the gas-phase dissociation Si(OH)(OMe)2 → Si(OMe)2 + OH was studied in B2GP-PLYP-D3(BJ)//ωB97X-D3(BJ) (remark: not checked against measurements), where its D_0 equals 3.37 eV.
gaseous TiF2(OH) (name: difluoro(hydroxo)titanium) was studied in PBE0-D3(BJ)//ωB97X-D3(BJ) (remark: not checked against measurements), where its vertical ionization potential equals 9.01 eV, its adiabatic ionization energy equals 8.61 eV, its electron affinity at the fixed neutral geometry equals 0.38 eV, its adiabatic electron affinity EA_ad equals 0.56 eV and its vertical detachment energy (VDE) of the anion equals 0.96 eV.